{"compound": "tetragonal Sc5 Si1 Te4", "space_group": "I4/m, #87", "method": "r2SCAN", "bulk elastic modulus [GPa]": 64}
{"compound": "tetragonal Ga1 Ir4 La2 Sb3", "space_group": "P-4m2, #115", "method": "r2SCAN", "bulk elastic modulus [GPa]": 147}
{"compound": "hexagonal Ag2 Pd3 Sr1", "space_group": "P6/mmm, #191", "method": "r2SCAN", "bulk elastic modulus [GPa]": 100}
{"compound": "rhombohedral Ca2 Ru1 Zn3", "space_group": "R-3m, #166", "method": "r2SCAN", "bulk elastic modulus [GPa]": 77}
{"compound": "rhombohedral As2 Ca1 U1", "space_group": "R-3m, #166", "method": "r²SCAN+rVV10", "bulk elastic modulus [GPa]": 67}
{"compound": "tetragonal Fe4 Rh3", "space_group": "I4/mmm, #139", "method": "r2SCAN", "bulk elastic modulus [GPa]": 204}
{"compound": "monoclinic Co2 Ga4 Sc3", "space_group": "C2/m, #12", "method": "r2SCAN", "bulk elastic modulus [GPa]": 92}
{"compound": "orthorhombic Cu3 La4 Rh1", "space_group": "Pmm2, #25", "method": "r2SCAN", "bulk elastic modulus [GPa]": 56}
{"compound": "Hf6AuSb2", "space_group": "P-62m", "method": "r2SCAN", "bulk elastic modulus [GPa]": 133}
{"compound": "monoclinic As4 Ni3 Pd1 Ti2 Zr1", "space_group": "Pm, #6", "method": "r2SCAN", "bulk elastic modulus [GPa]": 146}
{"compound": "orthorhombic C15H12S4", "space_group": "P2_12_12, #18", "method": "r²SCAN+rVV10", "bulk elastic modulus [GPa]": 12}
{"compound": "triclinic Re2 S3 Se1", "space_group": "P-1, #2", "method": "r²SCAN+rVV10", "bulk elastic modulus [GPa]": 57}
{"compound": "LiSc3Cl8", "space_group": "R-3m", "method": "r²SCAN+rVV10", "bulk elastic modulus [GPa]": 23}
{"compound": "triclinic As1 Ni2 O6 Zn1", "space_group": "P1, #1", "method": "r²SCAN+U", "bulk elastic modulus [GPa]": 189}
{"compound": "monoclinic Ag8 Ga2 In1", "space_group": "C2/m, #12", "method": "r2SCAN", "bulk elastic modulus [GPa]": 94}
{"compound": "hexagonal Ni2 Si3", "space_group": "P6_3/mmc, #194", "method": "r2SCAN", "bulk elastic modulus [GPa]": 173}
{"compound": "rhombohedral Al1 As1 O3", "space_group": "R-3, #148", "method": "r²SCAN+rVV10", "bulk elastic modulus [GPa]": 57}
{"compound": "Mg2IrGe", "space_group": "P63/mmc", "method": "r2SCAN", "bulk elastic modulus [GPa]": 112}
{"compound": "Li4Be3(PO4)3Br", "space_group": "P-43n", "method": "r2SCAN", "bulk elastic modulus [GPa]": 73}
{"compound": "hexagonal As2 Hf6 Pd1", "space_group": "P-62m, #189", "method": "r2SCAN", "bulk elastic modulus [GPa]": 144}
{"compound": "rhombohedral Ni2 O8 P2 Sr1", "space_group": "R-3, #148", "method": "r²SCAN+U", "bulk elastic modulus [GPa]": 83}
{"compound": "Y2Ta2C3", "space_group": "C2/m", "method": "r2SCAN", "bulk elastic modulus [GPa]": 155}
{"compound": "La3Ir7Pd2", "space_group": "R-3m", "method": "r2SCAN", "bulk elastic modulus [GPa]": 192}
{"compound": "monoclinic In1 O8 Te2 V1", "space_group": "P2_1/c, #14", "method": "r²SCAN+rVV10", "bulk elastic modulus [GPa]": 51}
{"compound": "Sr8Mg2Ag", "space_group": "C2/m", "method": "r2SCAN", "bulk elastic modulus [GPa]": 16}
{"compound": "LaSc2Pd4Al", "space_group": "R-3m", "method": "r2SCAN", "bulk elastic modulus [GPa]": 84}
{"compound": "LuCd3", "space_group": "Cmcm", "method": "r2SCAN", "bulk elastic modulus [GPa]": 66}
{"compound": "Sr2MgAu4Ge3", "space_group": "P-4m2", "method": "r2SCAN", "bulk elastic modulus [GPa]": 75}
{"compound": "trigonal Ga1 Sb6 Zr10", "space_group": "P-31m, #162", "method": "r2SCAN", "bulk elastic modulus [GPa]": 119}
{"compound": "tetragonal As1 Ba1 Ge1 Ir2", "space_group": "I4mm, #107", "method": "r2SCAN", "bulk elastic modulus [GPa]": 88}
{"compound": "tetragonal In1 Sc2 Y1", "space_group": "P4/mmm, #123", "method": "r2SCAN", "bulk elastic modulus [GPa]": 57}
{"compound": "tetragonal As1 Ni9 Ti2", "space_group": "P4/mmm, #123", "method": "r2SCAN", "bulk elastic modulus [GPa]": 210}